First-principles data

## rhombohedral perovskite lanthanum aluminium oxide, palladium incorporated on the lanthanum sublattice, μi = μi(pure element) for every species
r²SCAN with HSE06 band edges results
remark: not checked against measurements
formation energy with the Fermi level at midgap: 9.86 eV
lowest-formation-energy charge state at midgap: -2 e

## galena (lead monosulfide), aluminum interstitial, μi = μi(pure element) for every species
r²SCAN+rVV10 with HSE06 band edges results
remark: a lower state may be missing; not checked against measurements
formation energy with the Fermi level at midgap: -0.11 eV
lowest-formation-energy charge state at midgap: 3 e

## tetragonal AlGaSb₂ (space group P-4m2), germanium incorporated on the gallium sublattice, ordered alloy, elemental reference states for all atomic chemical potentials
hybrid DFT (HSE06) results
remark: not checked against measurements
formation energy with the Fermi level at midgap: 1.01 eV
lowest-formation-energy charge state at midgap: 1 e
formation energy at the VBM for charge state +1: 0.46 eV

## rhombohedral barium metatitanate, niobium incorporated on the barium sublattice, μi = μi(pure element) for every species
rev-vdW-DF2 with HSE06 band edges results
remark: not checked against measurements
formation energy with the Fermi level at midgap: 1.81 eV
lowest-formation-energy charge state at midgap: 3 e

## tetragonal AlInP₂ (space group P-4m2), cerium incorporated on the aluminum sublattice, μi = μi(pure element) for every species
hybrid DFT (HSE06) results
remark: a hybrid suits this metal reservoir poorly; not checked against measurements
formation energy with the Fermi level at midgap: -0.76 eV
lowest-formation-energy charge state at midgap: 0.00 e
formation energy at the VBM for charge state 0: -0.76 eV

## cubic Al₃As₄In (space group P-43m), bromine incorporated on the arsenic sublattice, ordered alloy, elemental reference states for all atomic chemical potentials
r²SCAN with HSE06 band edges results
remark: not checked against measurements
formation energy with the Fermi level at midgap: 1.35 eV
lowest-formation-energy charge state at midgap: 2 e

## luzonite AlAs₄Ga₃, bromine incorporated on the arsenic sublattice, ordered alloy, elemental reference states for all atomic chemical potentials
hybrid DFT (HSE06) results
remark: not checked against measurements
formation energy with the Fermi level at midgap: 1.25 eV
lowest-formation-energy charge state at midgap: 2 e
formation energy at the VBM for charge state +2: -0.43 eV
formation energy at the VBM for charge state 0: 2.48 eV

## stibnite Sb2S3 (space group Pnma), Be on Sb's site, on the 4c site with 6 S neighbours at a mean 2.84 Å, with the pure elements as reservoirs
r²SCAN+rVV10 with HSE06 band edges results
remark: not checked against measurements
formation energy with the Fermi level at midgap: -0.74 eV
lowest-formation-energy charge state at midgap: -1 e

## rock-salt PbSe (space group Fm-3m), P on Pb's site, with the pure elements as reservoirs
rev-vdW-DF2 with HSE06 band edges results
remark: not checked against measurements
formation energy with the Fermi level at midgap: 2.02 eV
lowest-formation-energy charge state at midgap: 1 e

## YAG (yttrium aluminium garnet), lead incorporated on the yttrium sublattice, μi = μi(pure element) for every species
hybrid DFT (HSE06) results
remark: a hybrid suits this metal reservoir poorly; not checked against measurements
formation energy with the Fermi level at midgap: 8.10 eV
lowest-formation-energy charge state at midgap: -1 e
formation energy at the VBM for charge state +1: 5.94 eV
formation energy at the VBM for charge state 0: 8.57 eV
formation energy at the VBM for charge state -1: 11.25 eV

## cubic strontium titanium trioxide (space group Pm-3m), silver incorporated on the titanium sublattice, μi = μi(pure element) for every species
rev-vdW-DF2 with HSE06 band edges results
remark: not checked against measurements
formation energy with the Fermi level at midgap: 11.03 eV
lowest-formation-energy charge state at midgap: -1 e

## orthorhombic hafnium(IV) oxide (space group Pca2₁), iron interstitial, μi = μi(pure element) for every species
r²SCAN with HSE06 band edges results
remark: a lower state may be missing; not checked against measurements
formation energy with the Fermi level at midgap: 3.65 eV
lowest-formation-energy charge state at midgap: 2 e

## triclinic Ge₄SSe₃ (space group P-1), antimony incorporated on the selenium sublattice, ordered alloy, Wyckoff site 2i with 3 Ge neighbors at an average distance of 2.57 Å, chemical potentials of the pure elements
hybrid DFT (HSE06) results
remark: not checked against measurements
formation energy with the Fermi level at midgap: 1.34 eV
lowest-formation-energy charge state at midgap: -1 e
formation energy at the VBM for charge state 0: 1.71 eV
formation energy at the VBM for charge state -1: 2.08 eV

## Ga7AlAs8 (space group F-43m), Si on Al's site, an ordered alloy, with the pure elements as reservoirs
hybrid DFT (HSE06) results
remark: not checked against measurements
formation energy with the Fermi level at midgap: 1.26 eV
lowest-formation-energy charge state at midgap: 1 e
formation energy at the VBM for charge state +1: 0.52 eV

## zinc-blende BP (space group F-43m), Se on P's site, with the pure elements as reservoirs
r²SCAN with HSE06 band edges results
remark: not checked against measurements
formation energy with the Fermi level at midgap: 1.85 eV
lowest-formation-energy charge state at midgap: 1 e

## MgZnO2 (space group Pmc21), La on Zn's site, an ordered alloy, with the pure elements as reservoirs
r²SCAN with HSE06 band edges results
remark: not converged with the cell's size; not checked against measurements
formation energy with the Fermi level at midgap: -3.81 eV
lowest-formation-energy charge state at midgap: 1 e

## Ga3AlP4 (space group P-43m), Be on Ga's site, an ordered alloy, with the pure elements as reservoirs
rev-vdW-DF2 with HSE06 band edges results
remark: not checked against measurements
formation energy with the Fermi level at midgap: 0.03 eV
lowest-formation-energy charge state at midgap: -1 e